Task: estimate the r2SCAN+rVV10 result for a single W adatom on Mo(110) with W in a quarter of its top layer (remark: the added element's arrangement is assumed).
Answer: minimum adatom–Mo distance in the ground-state adsorption geometry 2.41 Å, z_ad − z_top(clean) at the lowest-energy site 1.81 Å, Bader charge at the lowest-energy site -0.21 e and absolute Hirshfeld spin moment of the adatom at its most stable site 0.00 Bohr magnetons